{"formula": "RhIn contact on Si(111)", "xc": "r2SCAN with HSE06 band edges", "remark": "this method failed its lab check", "Schottky barrier height for electrons [eV]": 0.72, "Schottky barrier height for holes [eV]": 0.40}
{"formula": "Pnma NiGe(011) on top of P2_1/c HfO2(10-1)", "xc": "r2SCAN+rVV10 with HSE06 band edges", "remark": "this method failed a lab check: a barrier's change between two metals on one substrate", "Schottky barrier height for electrons [eV]": 2.00, "Schottky barrier height for holes [eV]": 3.66}
{"formula": "Gd5Si3 contact on Si(001), with S segregated at the interface", "xc": "r2SCAN with HSE06 band edges", "remark": "this method failed its lab check; 4f levels left out", "Schottky barrier height for electrons [eV]": 0.18, "Schottky barrier height for holes [eV]": 0.94}
{"formula": "Ta2Co contact on ZnSe(001)", "xc": "r2SCAN with HSE06 band edges", "remark": "this method failed its lab check", "Schottky barrier height for electrons [eV]": 1.34, "Schottky barrier height for holes [eV]": 0.95}
{"formula": "I4/m Ti4O5(100) on top of R-3m SmSI(0001)", "xc": "r2SCAN+rVV10 with HSE06 band edges", "remark": "this method failed a lab check: a barrier's change between two metals on one substrate; 4f levels left out", "Schottky barrier height for electrons [eV]": 0.33, "Schottky barrier height for holes [eV]": 2.84}
{"formula": "Pt3Si contact on 6H-SiC(0001)", "xc": "r2SCAN with HSE06 band edges", "remark": "this method failed its lab check", "Schottky barrier height for electrons [eV]": 1.57, "Schottky barrier height for holes [eV]": 1.34}
{"formula": "P4/mbm Nb3Si2(100) on F-43m GaN(110)", "xc": "r2SCAN+rVV10 with HSE06 band edges", "remark": "this method failed a lab check: a barrier's change between two metals on one substrate", "Schottky barrier height for electrons [eV]": 0.72, "Schottky barrier height for holes [eV]": 2.28}
{"formula": "monolayer WSSe (S side down) on WSi2(110)", "xc": "r2SCAN+rVV10 with HSE06 band edges", "remark": "this method failed a lab check: a barrier's change between two contacts, against spectra", "Schottky barrier height for electrons [eV]": 0.436, "Schottky barrier height for holes [eV]": 1.494}
{"formula": "P6_3/mmc Hf(0001) on top of P6_3/mmc Na3Sb(0001)", "xc": "r2SCAN+rVV10 with HSE06 band edges", "remark": "this method failed a lab check: a barrier's change between two metals on one substrate", "Schottky barrier height for electrons [eV]": -0.08, "Schottky barrier height for holes [eV]": 0.96}
{"formula": "R-3m Sb(0001) on C2/c GdNbO4(010)", "xc": "r2SCAN+rVV10 with HSE06 band edges", "remark": "this method failed a lab check: a barrier's change between two metals on one substrate; 4f levels left out", "Schottky barrier height for electrons [eV]": 1.30, "Schottky barrier height for holes [eV]": 3.89}
{"formula": "ScGe contact on 3C-SiC(110)", "xc": "r2SCAN with HSE06 band edges", "remark": "this method failed its lab check", "Schottky barrier height for electrons [eV]": 0.49, "Schottky barrier height for holes [eV]": 1.73}
{"formula": "C2/m Ni3Sn4(100) on top of Pnma LaBO3(100)", "xc": "r2SCAN+rVV10 with HSE06 band edges", "remark": "this method failed a lab check: a barrier's change between two metals on one substrate", "Schottky barrier height for electrons [eV]": 2.81, "Schottky barrier height for holes [eV]": 3.92}
{"formula": "film of Zn(0001) on ScN(001)", "xc": "r2SCAN+rVV10 with HSE06 band edges", "Schottky barrier height for electrons [eV]": -0.27}
{"formula": "Ca on GaN(000-1)", "xc": "r2SCAN with HSE06 band edges", "remark": "this method failed its lab check", "Schottky barrier height for electrons [eV]": 0.69, "Schottky barrier height for holes [eV]": 2.46}
{"formula": "phosphorene monolayer in contact with Cd(0001)", "xc": "r2SCAN+rVV10 with HSE06 band edges", "remark": "this method failed a lab check: a barrier's change between two contacts, against spectra", "Schottky barrier height for electrons [eV]": 0.312, "Schottky barrier height for holes [eV]": 1.206}
{"formula": "Pm-3m MgPd(100) on top of P-3m1 SrMg2Bi2(10-11)", "xc": "r2SCAN+rVV10 with HSE06 band edges", "remark": "this method failed a lab check: a barrier's change between two metals on one substrate", "Schottky barrier height for electrons [eV]": 0.51}
{"formula": "W5Si3 contact on Si(111), with La segregated at the interface", "xc": "r2SCAN with HSE06 band edges", "remark": "this method failed its lab check", "Schottky barrier height for electrons [eV]": 0.38, "Schottky barrier height for holes [eV]": 0.74}
{"formula": "R-3m Bi(01-12) on P2/c ZnWO4(010)", "xc": "r2SCAN+rVV10 with HSE06 band edges", "remark": "this method failed a lab check: a barrier's change between two metals on one substrate", "Schottky barrier height for electrons [eV]": 0.49, "Schottky barrier height for holes [eV]": 3.86}
{"formula": "Pm-3m TiIr3(100) on top of F-43m LiAlGe(100)", "xc": "r2SCAN+rVV10 with HSE06 band edges", "remark": "this method failed a lab check: a barrier's change between two metals on one substrate", "Schottky barrier height for electrons [eV]": 0.23, "Schottky barrier height for holes [eV]": 0.10}
{"formula": "GdSi on β-Ga2O3(100)", "xc": "r2SCAN with HSE06 band edges", "remark": "this method failed its lab check; 4f levels left out", "Schottky barrier height for electrons [eV]": 0.01, "Schottky barrier height for holes [eV]": 4.18}
{"formula": "WSSe monolayer (Se side down) in contact with Ti(0001)", "xc": "r2SCAN+rVV10 with HSE06 band edges", "remark": "this method failed a lab check: a barrier's change between two contacts, against spectra", "Schottky barrier height for electrons [eV]": 0.90, "Schottky barrier height for holes [eV]": 1.03}
{"formula": "Pbcn Mo2C(101) on P63/mmc YSF(0001)", "xc": "r2SCAN+rVV10 with HSE06 band edges", "remark": "this method failed a lab check: a barrier's change between two metals on one substrate", "Schottky barrier height for electrons [eV]": 1.11, "Schottky barrier height for holes [eV]": 2.42}
{"formula": "a-Al0.8Ga0.2O1.5/4H-SiC insulator-semiconductor interface", "xc": "r2SCAN with hybrid band edges", "remark": "a learned potential made the glass; this method failed a lab check: barrier for electrons", "conduction-edge offset (insulator minus the semiconductor) [eV]": 0.493}
{"formula": "In contact on ZnTe(001)", "xc": "r2SCAN with HSE06 band edges", "remark": "this method failed a lab check: a barrier's change between two contacts on one III–V crystal; this method failed a lab check: a barrier's change between two nitrides or other such compounds on Si or Ge", "Schottky barrier height for electrons [eV]": 1.04, "Schottky barrier height for holes [eV]": 0.92, "measured": "In on ZnTe: Schottky barrier for holes 1 eV (film, 1e+18 carriers per cm³, p-type, N-doped, diode ideality factor near 2, capacitance-voltage)"}
{"formula": "CuAl2 contact on AlGaN2(000-1)", "xc": "r2SCAN with HSE06 band edges", "remark": "this method failed its lab check", "Schottky barrier height for electrons [eV]": 1.15, "Schottky barrier height for holes [eV]": 3.03}
{"formula": "R-3m Ti8C5(0001) on top of Cmcm InBr(010)", "xc": "r2SCAN+rVV10 with HSE06 band edges", "remark": "this method failed a lab check: a barrier's change between two metals on one substrate", "Schottky barrier height for electrons [eV]": 0.71, "Schottky barrier height for holes [eV]": 0.59}
{"formula": "Au5Sn contact on GaN(10-10)", "xc": "r2SCAN with HSE06 band edges", "remark": "this method failed its lab check", "Schottky barrier height for electrons [eV]": 1.05, "Schottky barrier height for holes [eV]": 2.11}
{"formula": "Ag(001) on LiF(001) (rock salt structure)", "xc": "r2SCAN+rVV10 with HSE06 band edges", "Schottky barrier height for electrons [eV]": 5.93}
{"formula": "Pm-3m ScPt3(111) on top of P3_121 AlAsO4(0001)", "xc": "r2SCAN+rVV10 with HSE06 band edges", "remark": "this method failed a lab check: a barrier's change between two metals on one substrate", "Schottky barrier height for electrons [eV]": 1.74, "Schottky barrier height for holes [eV]": 4.50}
{"formula": "Sr contact on Ge(110)", "xc": "r2SCAN with HSE06 band edges", "Schottky barrier height for electrons [eV]": 0.70, "Schottky barrier height for holes [eV]": -0.05}
{"formula": "ZrCo2 contact on 4H-SiC(0001)", "xc": "r2SCAN with HSE06 band edges", "remark": "this method failed its lab check", "Schottky barrier height for electrons [eV]": 1.21, "Schottky barrier height for holes [eV]": 1.92}
{"formula": "ZrGe2 contact on 6H-SiC(0001)", "xc": "r2SCAN with HSE06 band edges", "remark": "this method failed its lab check", "Schottky barrier height for electrons [eV]": 1.11, "Schottky barrier height for holes [eV]": 1.80}